Y₃IrAg₂In₃ [P-62m, no. 189] was studied in r2SCAN meta-GGA, where its volume-normalized absorption cross section of a small nanosphere in water (400–700 nm) equals 19 μm²/μm³ and its volume-normalized absorption cross section of a small nanosphere in water (700–1350 nm) equals 7.5 μm²/μm³.
KLuSe₂ [R-3m, no. 166] was studied in r2SCAN+rVV10, where its abs(CQ) for Lu equals 162 MHz, its Lu NQR frequency ν_NQR (highest line) equals 34.7 MHz, its principal component of the electric field gradient at the selenium site equals -0.49 ×10²¹ V/m² and its EFG asymmetry (Se) equals 0.00.